Calculated properties

NbPtSi (space group Pnma) | r2SCAN | density of states within about 0.4 eV of the Fermi energy: 0.524 states/eV per atom
Ba2HfTaO6 (space group Fm-3m), Cs substituting for Ba, 1 in 8 | r2SCAN | density of states within about 0.4 eV of the Fermi energy: 0.172 states/eV per atom
tetragonal Sc4AsPSb2 (space group P4/mmm) | mBEEF | density of states within about 0.4 eV of the Fermi energy: 0.130 states/eV per atom
tetragonal Sr2Zn3SnGe4 (space group P-4m2), Sr_Zn⁰ (4-fold site), periodic cell with 30 atoms | r²SCAN+rVV10+SOC | density of states within about 0.4 eV of the Fermi energy: 0.249 states/eV per atom